Calculated properties

A neutral oxygen vacancy defect (next to 1 Ga and 3 Sc) in Ga3 O6 Sc1 (P-3m1) (30-atom cell) was studied in PBE, where its mean outward relaxation of the nearest neighbours around the defect equals -0.112 angstrom and its maximum host-atom displacement equals 0.839 angstrom.
A neutral cadmium vacancy defect (next to 4 S) in Cd3 Hg1 S3 Se1 (P3m1) (32-atom cell) was studied in r2SCAN, where its mean outward relaxation of the nearest neighbours around the defect equals -0.052 angstrom and its maximum host-atom displacement equals 0.152 angstrom.